First-principles data

compound	case	theory	remark	result
amorphous Si3N4 with 4.3 NH2 and 4.3 NH per nm²	MoOF4 adsorbed on a full inhibitor layer of acetic acid (bound by AcOH + NH2* → C2H3O2* + NH3; 4.3 per nm²), 1.16 nm² cell	optB88-vdW//r2SCAN+rVV10	not checked against measurements; one patch of a glass that a learned potential made; the slab has a lower form	molecular ΔE_ads (negative for binding) -1.29 eV
bare tungsten(110)	(cyclopentadienyl)tris(dimethylamido)hafnium adsorbed on a full inhibitor layer of 1-hexyne (bound by BuCCH → C6H9* + ½ H2; 5.4 per nm²), less one molecule per cell,, cell footprint 1.48 nm²	rev-vdW-DF2//r2SCAN+rVV10	not checked against measurements	molecular ΔE_ads (negative for binding) -0.51 eV
gaseous TiCl3I	-	PBE0-D3(BJ)	-	Ti-Cl bond length (central atom to ligand) 2.163 angstrom; Ti-I bond length (central atom to ligand) 2.532 angstrom; q(Ti) of the central atom, IAO 1.09 e; QTAIM charge on the central Ti 1.98 e
lone molybdenum (Mo) atom on free-standing pristine monolayer 1H-MoS2, lattice stretched 4% in both in-plane directions	at the relaxed adatom position	r2SCAN+rVV10	-	q_Bader(Mo) 0.93 e; shortest Mo-S distance 2.42 angstrom; minimum Mo-Mo distance 2.84 angstrom